Simulation summary

- Y2ScGaC2O2 in P2/m: r2SCAN Sc–neighbour distance averaged over the 4 closest atoms 2.181 Å, Ga–neighbour distance averaged over the 4 closest atoms 2.122 Å